Computed values

At the r2SCAN level, 19H-SiC (-0.5% biaxial strain in the (10-10) plane) shows an electron effective mass of 0.40 m₀. As measured, unstrained SiC (phase not stated) has an electron mass of 0.6 m_e. According to mBJ, Hf2PbSiO8 in I-4m2 has an electron effective mass of 0.87 m₀. According to PBE, ZnAl6SnN8 in Pm (-1.5% uniaxial strain along [010]) has an electron effective mass of 0.27 m₀. According to GLLB-SC, Mg3Zn3S5Se in P3m1 has an electron effective mass of 0.24 m₀. According to PBE+D4, CdS in P63mc (on the lattice of CdSe) has an electron effective mass of 0.11 m₀. In experiments on unstrained CdS (P63mc), the electron mass is 0.2 m_e (300 K). According to PBEsol, NaAgCl2 in R3m has an electron effective mass of 0.37 m₀. According to PBE, rhombohedral ordered Na$_{0.5}$Li$_{0.5}$Ta$_{0.5}$Nb$_{0.5}$O$_{3}$ in R3 (-2.4% biaxial strain in the (0001) plane, other dimensions held) has an electron effective mass of 1.47 m₀. At the optB86b-vdW level, trigonal Ge$_{2}$Sc$_{2}$Te$_{5}$ in P-3m1 (+1% uniaxial strain along [1-100]) (remark: doubtful) shows an electron effective mass of 0.49 m₀. At the GLLB-SC level, vacancy-ordered double perovskite Cs2PtCl6 shows an electron effective mass of 1.03 m₀. At the r2SCAN+rVV10 level, Na2BiNbO6 in R3 (on the lattice of Na2TaNbO6) shows an electron effective mass of 0.50 m₀. At the PBE level, a sheet of Bi2Sb4Se6Te3 (-2.4% biaxial strain in its plane) shows an electron effective mass of 0.10 m₀. At the LDA level, phenacite-type Ge$_{3}$N$_{4}$ shows an electron effective mass of 0.27 m₀. According to PBEsol, GeSi4C5 in I-4 (-2% uniaxial strain along [110]) has an electron effective mass of 0.30 m₀. According to PBEsol, trigonal ordered AlAs$_{0.5}$Sb$_{0.5}$ in P3m1 has an electron effective mass of 0.12 m₀. At the r2SCAN+rVV10 level, monoclinic YLuSi$_{2}$O$_{7}$ in C2/m (-0.5% biaxial strain in the (100) plane) shows an electron effective mass of 0.50 m₀. At the rev-vdW-DF2 level, orthorhombic AlB$_{2}$N$_{3}$ in Fmm2 (at 1.5 GPa) shows an electron effective mass of 0.47 m₀. At the WC level, rhombohedral ordered InGa$_{0.5}$Al$_{0.5}$O$_{3}$ in R3 shows an electron effective mass of 0.22 m₀. At the GLLB-SC level, cristobalite-like BPO$_{4}$ shows an electron effective mass of 0.61 m₀. According to PBE+D3(BJ), monoclinic HfPtS$_{4}$ (hafnium platinum sulfide) in P2/m (-0.8% uniaxial strain along [001]) has an electron effective mass of 0.43 m₀. According to GFN1-xTB (tight binding), orthorhombic AlB$_{5}$N$_{6}$ in Amm2 (at 4.5 GPa) has an electron effective mass of 0.67 m₀. According to PBEsol, rhombohedral ordered Mg$_{0.6}$Zn$_{0.4}$O in R-3m has an electron effective mass of 0.29 m₀. At the PBEsol level, monoclinic ordered MgGe$_{0.5}$Si$_{0.5}$N$_{2}$ in P2$_{1}$ (+1% biaxial strain in the (010) plane) shows an electron effective mass of 0.30 m₀. According to GFN1-xTB (tight binding), HfSi2N4 in R3m has an electron effective mass of 2.78 m₀. At the PBE level, orthorhombic Ba$_{3}$HfTi$_{2}$O$_{9}$ (barium hafnium titanium oxide) in Pmm2 (+1.6% uniaxial strain along [010]) shows an electron effective mass of 0.83 m₀. At the SCAN level, NaLiB2O4 in I-4 (-3.6% uniaxial strain along [110], other dimensions held) shows an electron effective mass of 0.67 m₀. According to PBE, CuAu-ordered AlInAs2 in P-4m2 (+2.4% biaxial strain in the (001) plane, other dimensions held) has an electron effective mass of 0.04 m₀. At the PBEsol level, monoclinic Pb$_{5}$CdTe$_{6}$ (lead cadmium telluride) in C2/m (-2% uniaxial strain along [100]) (remark: doubtful: the gap is so narrow that the bands may be inverted) shows an electron effective mass of 0.17 m₀. According to LDA, tetragonal MgPb$_{3}$O$_{4}$ (magnesium lead oxide) in I4mm (+0.75% biaxial strain in the (001) plane) has an electron effective mass of 0.40 m₀. According to PBEsol, cubic Sr$_{2}$TiSnO$_{6}$ (strontium titanium tin oxide) in Fm-3m (+1% uniaxial strain along [110]) (remark: doubtful: the result may have an error that comes from the set-up or the analysis) has an electron effective mass of 2.96 m₀. According to PBE, In2ScAlAs4 in P3m1 has an electron effective mass of 0.08 m₀. At the PBEsol level, trigonal K$_{3}$B$_{2}$Nb$_{3}$O$_{12}$ in P31m (+2.4% biaxial strain in the (0001) plane, other dimensions held) shows an electron effective mass of 0.60 m₀. At the vdW-DF-C09 level, monoclinic AlGaHfMoO$_{8}$ in Cm (remark: doubtful) shows an electron effective mass of 2.27 m₀.